When MoSi2 (moly disilicide) (space group P6_222, no. 180) (C40 structure, in shear on (0001) along [01-10], other stresses relaxed) is calculated with GGA-PBEsol (remark: the same calculation in r2SCAN missed its lab check; treated as a metal, though r2SCAN gives it a small gap), the theoretical shear strength at the first true-stress peak is 25.1 GPa.
We ran HSE06 on r2SCAN geometries on InSb (space group F-43m) (in shear on (111) along [1-10], other stresses relaxed) (remark: the same calculation in r2SCAN missed its lab check) and found that its ideal shear strength τ_max (estimated at the strain where the r2SCAN stress peaks) is 3.66 GPa.
We ran r²SCAN on Ni (space group Fm-3m) (in shear on (111) along [-1-12], other stresses relaxed) (remark: the same calculation in PBEsol missed its lab check; in PBEsol an instability sets in before the peak) and found that its theoretical shear strength at the first true-stress peak is 19.5 GPa.
When ZrAl3 (space group I4/mmm) (D023 structure, in shear on (010) along [100], other stresses relaxed) is calculated with RPBE (remark: the same calculation in r2SCAN missed its lab check), the theoretical shear strength at the first true-stress peak is 15.4 GPa.
We ran RPBE on Ga2O3 (gallium sesquioxide) (space group R-3c, no. 167) (corundum-type structure, in shear on (0001) along [-1100], other stresses relaxed) (remark: the same calculation in r2SCAN missed its lab check; in r2SCAN an instability sets in before the peak) and found that its theoretical shear strength at the first true-stress peak is 8.52 GPa.
When ordered Sb-for-N substitution (1 per 8 N sites) in AlN (aluminium nitride) (space group P6_3mc, no. 186) (wurtzite structure, neutral Al8N7Sb cell of symmetry P3m1, in shear on (10-10) along [-12-10], other stresses relaxed) is calculated with GGA-PBEsol (remark: not checked against measurements; earlier instabilities weren't tested), the theoretical shear strength at the first true-stress peak is 9.17 GPa, the engineering shear strain at peak shear stress is 21.9 % and the change in ideal shear strength relative to the pure host is -45.4 %.
We ran r²SCAN on TiN (titanium(III) nitride) (space group Fm-3m, no. 225) (in shear on (111) along [1-10], other stresses relaxed) (remark: this method missed its lab check; in r2SCAN an instability sets in before the peak) and found that its theoretical shear strength at the first true-stress peak is 34.6 GPa and its τ_ideal/G is 0.155.
When NaCl (common salt) (space group Fm-3m, no. 225) (in shear on (111) along [11-2], other stresses relaxed) is calculated with HSE06 on r2SCAN geometries (remark: the same calculation in r2SCAN missed its lab check; in r2SCAN an instability sets in before the peak), the ideal shear strength τ_max (estimated at the strain where the r2SCAN stress peaks) is 4.40 GPa.
We ran HSE06 on r2SCAN geometries on Y2O3 (yttrium sesquioxide) (space group Ia-3, no. 206) (bixbyite-type structure, in shear on (011) along [100], other stresses relaxed) (remark: the same calculation in r2SCAN missed its lab check; earlier instabilities weren't tested) and found that its ideal shear strength τ_max (estimated at the strain where the r2SCAN stress peaks) is 14.7 GPa.
When Si2N2O (disilicon dinitride oxide) (space group Cmc2_1, no. 36) (sinoite structure, axes c < b < a, in shear on (001) along [010], other stresses relaxed) is calculated with GGA-PBEsol (remark: the same calculation in r2SCAN missed its lab check), the theoretical shear strength at the first true-stress peak is 21.0 GPa.
When Ru (elemental ruthenium) (space group P6_3/mmc, no. 194) (in shear on (10-11) along [-12-10], other stresses relaxed) is calculated with RPBE (remark: the same calculation in r2SCAN missed its lab check; in r2SCAN an instability sets in before the peak), the theoretical shear strength at the first true-stress peak is 23.4 GPa.
When AlP (space group F-43m) (in shear on (111) along [-1-12], other stresses relaxed) is calculated with GGA-PBEsol (remark: the same calculation in r2SCAN missed its lab check; in r2SCAN an instability sets in before the peak), the theoretical shear strength at the first true-stress peak is 12.2 GPa.
We ran RPBE on PtAl2 (platinum dialuminide) (space group Fm-3m, no. 225) (fluorite-type structure, in shear on (111) along [-1-12], other stresses relaxed) (remark: the same calculation in r2SCAN missed its lab check; in r2SCAN an instability sets in before the peak) and found that its theoretical shear strength at the first true-stress peak is 2.33 GPa.
We ran RPBE on CdTe (cadmium(II) telluride) (space group F-43m, no. 216) (in shear on (001) along [100], other stresses relaxed) (remark: the same calculation in r2SCAN missed its lab check) and found that its theoretical shear strength at the first true-stress peak is 4.61 GPa.
When CrSi2 (chromium disilicide) (space group P6_222, no. 180) (C40 structure, in shear on (11-21) along [1-100], other stresses relaxed) is calculated with r²SCAN (remark: this method missed its lab check), the theoretical shear strength at the first true-stress peak is 26.0 GPa and the τ_ideal/G is 0.139.
We ran RPBE on Zr (zirconium) (space group P6_3/mmc, no. 194) (in shear on (0001) along [2-1-10], other stresses relaxed) (remark: the same calculation in r2SCAN missed its lab check) and found that its theoretical shear strength at the first true-stress peak is 3.13 GPa.